Relaxed structures from a DFT study of gaseous La(NHMe)3; name: tris(methylamido)lanthanum

They can include metastable forms and fragments. An ion may have rearranged or come apart. Learned potentials proposed many of the starting structures.

The neutral form of La(NHMe)3 (3 C, 12 H, 1 La and 3 N atoms, singlet), relaxed in ωB97X-D3(BJ):
19
pbc="F F F"
La 0.005 0.005 0.009
C 2.494 -1.862 -0.211
N 1.242 -1.866 0.531
H 2.616 -2.72 -0.902
H 2.548 -0.954 -0.854
H 3.4 -1.825 0.427
H 1.178 -2.688 1.117
C -0.122 2.637 -1.66
N 0.828 1.548 -1.49
H 0.266 3.63 -1.358
H -1.015 2.461 -1.017
H -0.516 2.74 -2.69
H 1.646 1.697 -2.066
C -2.378 -0.78 1.862
N -2.056 0.333 0.982
H -1.544 -1.519 1.854
H -3.279 -1.351 1.561
H -2.511 -0.498 2.925
H -2.805 1.013 0.98

The cation of La(NHMe)3 (3 C, 12 H, 1 La and 3 N atoms, charge +1, doublet), relaxed in ωB97X-D3(BJ):
19
pbc="F F F"
La 1.461 -0.02 0.264
C -1.317 2.083 -0.465
N 0.119 2.107 -0.48
H -1.689 1.165 0.008
H -1.703 2.156 -1.501
H -1.711 2.973 0.064
H 0.439 2.974 -0.917
C -0.464 -0.093 2.629
N -0.221 -0.892 1.435
H -1.464 0.377 2.655
H -0.327 -0.649 3.573
H 0.262 0.754 2.671
H -0.843 -1.689 1.389
C 1.024 -2.138 -1.76
N 1.786 -0.891 -1.75
H 1.65 -3.034 -1.914
H 0.208 -2.153 -2.502
H 0.527 -2.288 -0.771
H 2.266 -0.742 -2.628

The anion of La(NHMe)3 (3 C, 12 H, 1 La and 3 N atoms, charge -1, doublet), relaxed in ωB97X-D3(BJ):
19
pbc="F F F"
La -0.489 -0.457 -0.389
C 2.228 -2.096 -0.342
N 1.156 -1.797 0.589
H 2.366 -3.177 -0.554
H 2.01 -1.629 -1.327
H 3.222 -1.694 -0.044
H 1.327 -2.236 1.485
C -0.378 2.204 -2.108
N 0.466 1.042 -1.904
H 0.074 3.166 -1.779
H -1.309 2.102 -1.508
H -0.72 2.347 -3.155
H 1.303 1.105 -2.468
C -1.834 -0.095 2.465
N -1.692 0.69 1.253
H -1.337 -1.081 2.333
H -2.884 -0.332 2.739
H -1.356 0.354 3.364
H -2.152 1.585 1.351
